Computed values

Crystal	Symmetry	System	Functional	Remark	Surface energy γ [J/m²]	lab value
L10 FeNi(110)	P4/mmm	10.5 Å film	DFT-PBEsol	-	2.76	-
TiWC2(11-20)	R-3m	9.1 Å film	PET-OMat-S (machine-learned potential)	-	2.60	-
AlGaSr(11-20)	P-6m2	10.9 Å film	DFT (LDA)	doubtful: it includes the strain energy of another functional's geometry	1.23	-
bcc Fe	Im-3m	(110) surface, 9.8 Å film	MEAM (force field)	-	2.35	Fe (Im-3m): mean surface energy = 2 J/m² (rounded value)
GaInP2(110)	Pmn21	3.6 Å film	DFT-r2SCAN	-	0.82	-
Ga2NAs(11-20)	P3m1	5.4 Å film	DFT-PBE	-	0.29	-
RuFe(001)	Fd-3m	3.7 Å film	DFT-PBEsol	not the ground state	2.97	-
NiCo2Si6(100)	I4/mmm	7.5 Å film	PET-OMAD-S (machine-learned potential)	-	1.83	-
Ga5P2As2Sb	R3m	(11-20) surface, 4.1 Å film	DFT-PBE	-	0.40	-
In4NPAs2(11-20)	R3m	6.1 Å film	DFT-r2SCAN	doubtful: it includes the strain energy of another functional's geometry	0.55	-
NiAs-type NiS(11-20)	-	6.8 Å film	DFT-PBE	-	0.38	-
Sc2O3	R-3c	(0001) surface, 9.4 Å film	SevenNet-l3i5 (machine-learned potential)	-	1.31	-
YLuAsBi	R3m	(11-20) surface, 6.3 Å film	DFT-PBE	-	1.12	-
TaZr2C3(10-10)	P-3m1	8.4 Å film	PET-OMat-S (machine-learned potential)	-	3.06	-
Al4CuRu(101)	P4/mmm	13.4 Å film	DFT-PBEsol	-	1.30	-
TiCo(110)	Pm-3m	6.2 Å film	MEAM (force field)	-	2.86	-
Li2GaAlO4	C2/m	(010) surface, 4.3 Å film	r2SCAN+rVV10	doubtful: it includes the strain energy of another functional's geometry	2.32	-
Al3As2Sb(11-20)	P3m1	6.2 Å film	PET-OMat-S+D3(BJ) (machine-learned potential)	-	0.85	-
zinc-blende AlSb(110)	-	6.5 Å film	PET-OMat-S (machine-learned potential)	-	0.55	-
KCsTe3(110)	Cmc21	6.9 Å film	PBE+D3	doubtful: it includes the strain energy of another functional's geometry	0.25	-
SrI2	Pnma	(001) surface, 17.0 Å film	DFT-PBE	-	0.34	-
SrAl2Si2	P-3m1	(11-20) surface, 8.4 Å film	DFT-PBEsol	-	0.88	-
CoIrGeSi(001)	P21	14.1 Å film	optB86b-vdW	doubtful: it includes the strain energy of another functional's geometry	1.71	-
AlInO3(10-10)	P63/mmc	8.5 Å film	MACE-MPA-0+D3(BJ) (machine-learned potential)	-	1.22	-